First-principles data

low-density amorphous structure of InGaZnO4 at 4.75 grams per cubic centimetre, In atom (with a share of the trapped electrons; neighbours O at 2.12, 2.18 and 2.30 Å; nearest metal Ga at 3.04 Å; 1.62 Å from the defect) at an O vacancy (charge 0; the missing O was bonded to 3 In and 1 Ga; nearest metals In at 1.6 Å, In at 2.2 Å, In at 2.5 Å, Ga at 2.6 Å and Zn at 3.4 Å); LAK ΔSCF on r2SCAN geometries (remark: not checked against measurements; a learned potential made the glass); In 3d chemical shift in binding energy, referenced to the average of all In sites in the defect-free film -0.54 eV